Simulation summary

crystal  space group  system  theory  remark  result
gaseous Zr(OEt)  -  name: ethoxozirconium  ωB97X-D3(BJ)  -  q_Hirshfeld(Zr) 0.15 e; q_Hirshfeld(OEt) -0.15 e; Hirshfeld N_α − N_β for the Zr atom 1.00; Hirshfeld spin population of the ethoxide ligand 0.00
3C-SiC  F-43m  Fe on Si's site, in its lowest form at each charge  r²SCAN  not checked against measurements  defect relaxation volume in charge state -1 at E_F = E_VBM 4.2 Å³; relaxation volume at charge -1, Fermi level at the bottom of the conduction band 4.7 Å³; gradient of formation energy against tensile biaxial strain, (001) plane, charge -1, p-type limit (E_F at VBM) -81 meV/%; strain derivative of the defect formation energy under uniaxial tension along [110], charge state -1, Fermi level at the VBM -43 meV/%
decomposition OH* → H* + O* on the Si-terminated RhSi(011) slab (MnP prototype, axes b < a < c)  -  -  rev-vdW-DF2  this method missed its lab check  E_TS − E_IS, with the adsorbed reactant as initial state 1.52 eV
amorphous InGaZnO4 cooled from the melt at 270 K/ps  -  O atom (bonded to 2 In and 2 Zn at 1.98 to 2.13 Å), defect-free, quenched sample 4  r²SCAN with semicore states  such values missed their lab check; a learned potential made the glass  ¹⁷O quadrupolar coupling constant C_Q -1.20 MHz
reaction Al(CH3)3* → Al(CH3)2* + CH3* on Al/Ni-terminated NiAl(110) precovered with 7.5 Cl per nm²  -  0.94 nm² cell  optB88-vdW//rev-vdW-DF2  the same calculation in rev-vdW-DF2 missed its lab check on clean surfaces' barriers; the layer rearranges into a higher form than its reference, and a lower one may exist  reverse activation barrier from the separately adsorbed products 1.24 eV
the reaction RhHCl2* + H* → RhCl2* + H2* on Rh(111)  -  -  optB88-vdW//rev-vdW-DF2  this method puts whole depositions too far uphill  reaction energy for separately adsorbed reactants and products 0.39 eV
NH3(ads) → NH2(ads) + H(ads) on Mo(110) at a CO precoverage of 7.1 nm⁻²  -  1.12 nm² cell  RPBE//rev-vdW-DF2  not checked against measurements  reaction energy for separately adsorbed reactants and products -0.32 eV
TaRh2  Pnma  r2SCAN structure, axes b < a < c  PBEsol + Boltzmann transport with a constant mean free path  the same calculation in r2SCAN missed its lab check  apparent charge-carrier density from the modulus of the mean Hall constant at 295 K 0.896 ×10²² cm⁻³; μ_H(295 K) per nm of mean free path 3.00 cm²/(V s)
2H-WSe2 (P63/mmc) with V on 3.12% of the W sites (5.0×10²⁰ cm⁻³)  -  bulk layered crystal, periodic array of neutral dopants, at the undoped r2SCAN+rVV10 lattice, no spin-orbit coupling  r²SCAN on r²SCAN+rVV10 geometries  not checked against measurements  Fermi level depth below the valence band maximum (undoped host, rigid-band approximation, same hole concentration) 0.258 eV; Fermi-level density of states N(E_F) for the same number of holes in rigid host bands 4.2e+21 per eV per cm³
2H-molybdenum(IV) sulfide  No. 194  bromine atom occupying a sulfur lattice site  HSE06  this method missed its lab check  transition level ε(1+/0) measured from the VBM 0.87 eV; transition level ε(1+/0) measured down from the CBM 0.57 eV
HfCl4 on the fluorinated α-Al2O3 (1-102) face with 8.2 on-top F and 8.2 bridging F per square nanometre  -  coverage 0.82 per nm², intact  rev-vdW-DF2//r²SCAN+rVV10  not checked against measurements; partly dissociated, with a bond stretched by over 18%; the surface is metastable, as it has a lower form; at best metastable, as a reacted form is lower in r2SCAN+rVV10; a bond of the surface opens  E_ad (negative values indicate attraction to the surface) -1.48 eV
H-covered Si(001)-2×1  -  band of the twist of BH2 bonded to two Ge (one mode per cell) at the reacting site after the step BH3(g) + H* → BH2* + H2(g) (at a surface Ge atom next to Ge), 2.4 nm² cell  GGA-PBEsol  the product may have lower forms  harmonic frequency 649 cm⁻¹